{"compound": "CoAu2In2", "space_group": "P3m1", "method": "WC", "magnetic moment [μ_B/atom]": 0.18}
{"compound": "Co3Ni4", "space_group": "C2/m", "method": "DFT-PBEsol", "magnetic moment [μ_B/atom]": 1.06}
{"compound": "MnN", "space_group": "I4/mmm", "system": "under biaxial strain of -2% in the (100) plane", "method": "DFT (LDA)", "magnetic moment [μ_B/atom]": 0.00}
{"compound": "Mn4CuC2As", "space_group": "P-6m2", "method": "HISS", "magnetic moment [μ_B/atom]": 1.88}
{"compound": "Fe2RuNi2Cu", "space_group": "C2", "system": "↑↑ spin arrangement", "method": "BEEF-vdW", "magnetic moment [μ_B/atom]": 0.81}
{"compound": "Nb3NiO8", "space_group": "Cm", "system": "on the lattice of V3NiO8", "method": "DFT-PBEsol", "remark": "doubtful: a control may not isolate what it is meant to, or may not be quite as described", "magnetic moment [μ_B/atom]": 0.09}
{"compound": "InCoGaF6", "space_group": "C2", "method": "DFT-HSE06", "magnetic moment [μ_B/atom]": 0.33}
{"compound": "MnBi2O6", "space_group": "P-31m", "system": "in the MgBi2O6 lattice", "method": "r2SCAN+SOC", "magnetic moment [μ_B/atom]": 0.33}
{"compound": "Ni3Co4Ga", "space_group": "P4/mmm", "method": "BEEF-vdW", "magnetic moment [μ_B/atom]": 0.96}
{"compound": "Ti2NbMoSe8", "space_group": "Cm", "system": "biaxially strained by +1.5% in the (100) plane, cell otherwise fixed", "method": "rVV10", "magnetic moment [μ_B/atom]": 0.08}
{"compound": "ZrCrSi4C6", "space_group": "Pmm2", "system": "-1% uniaxial strain along [001]", "method": "r2SCAN-L", "magnetic moment [μ_B/atom]": 0.15}
{"compound": "wurtzite MnTe", "system": "under biaxial strain of +2% in the (10-10) plane", "method": "LAK", "remark": "not the ground state", "magnetic moment [μ_B/atom]": 2.50}